Relaxed structures from a DFT study of the reaction Si2H6* + F* → SiH3SiH2* + HF* on Si-terminated Mo3Si(110) precovered with 14.8 F per nm²

They can include metastable forms and reference structures, such as a clean host or a free molecule. Learned potentials proposed many of the starting structures, and made any amorphous part.

A slab (F20Mo48Si24), relaxed in rev-vdW-DF2 with the first 32 atoms held:
92
Lattice="11.9807 0 0 -3.9936 11.2955 0 0 0 25" pbc="T T F"
Si 5.99 0 6
Si 9.984 1.412 6
Si 1.997 2.824 6
Si 5.99 4.236 6
Si -1.997 5.648 6
Si 1.997 7.06 6
Si 5.99 8.472 6
Si -1.997 9.884 6
Mo 0.499 0.706 6.865
Mo 3.494 0.706 6.865
Mo -0.499 3.53 6.865
Mo 8.486 3.53 6.865
Mo 4.493 6.354 6.865
Mo 7.488 6.354 6.865
Mo 0.499 9.178 6.865
Mo 3.494 9.178 6.865
Mo 7.987 0.706 7.729
Mo 5.99 2.118 7.729
Mo 3.994 3.53 7.729
Mo 1.997 4.942 7.729
Mo 0 6.354 7.729
Mo -1.997 7.766 7.729
Mo 7.987 9.178 7.729
Mo 5.99 10.589 7.729
Mo 1.498 2.118 8.594
Mo 10.483 2.118 8.594
Mo 6.489 4.942 8.594
Mo 9.485 4.942 8.594
Mo 2.496 7.766 8.594
Mo 5.491 7.766 8.594
Mo -1.498 10.589 8.594
Mo 1.498 10.589 8.594
Si 4.007 1.42 9.423
Si 7.982 2.786 9.384
Si -0.001 4.249 9.44
Si 3.998 5.663 9.44
Si 7.991 7.082 9.432
Si -0.013 8.499 9.445
Si 4.002 9.904 9.432
Si 0.011 0.021 9.46
Mo 5.452 3.494 10.342
Mo -1.398 6.418 10.297
Mo 6.54 9.239 10.274
Mo 9.449 0.656 10.409
Mo 6.5 0.804 10.398
Mo 2.519 3.614 10.387
Mo 1.499 6.297 10.405
Mo -2.513 9.108 10.429
Mo 2.056 0.748 11.041
Mo 7.99 4.916 10.956
Mo 2.013 9.153 11.037
Mo 9.986 3.467 11.126
Mo 0.072 2.141 11.16
Mo 5.994 6.304 11.198
Mo 4.02 7.795 11.183
Mo 0.074 10.609 11.213
Mo 4.372 2.14 12.016
Mo 7.512 2.382 11.957
Mo 3.663 4.999 12.03
Mo 8.424 7.531 12.001
Mo 4.447 10.463 12.047
Mo 7.44 10.655 11.996
Mo 0.359 4.921 12.081
Mo -0.307 7.683 12.104
Si 9.848 5.546 12.586
Si -1.852 9.824 12.746
Si 6.076 8.526 12.762
Si 9.911 2.106 13.279
Si 1.265 11.005 13.399
Si 1.112 2.24 13.472
F 4.14 3.652 13.482
Si 3.111 7.595 13.502
Si 6.473 5.434 13.574
F 0.247 6.321 13.641
F 10.366 0.532 13.718
F 2.656 1.695 13.73
F 6.83 3.801 13.725
F 1.635 8.292 13.741
F 2.929 10.703 13.689
F 5.41 1.349 13.832
F -2.95 10.536 13.797
F 8.312 1.73 13.865
F 1.253 3.85 13.913
F 2.838 6.001 13.916
F -1.207 8.803 13.932
F 7.76 6.044 14.374
F 6.268 8.346 14.369
F 10.295 2.978 14.571
F 5.358 5.612 14.709
F 0.497 1.653 14.824
F 3.788 8.118 14.847
F 0.675 10.525 14.802
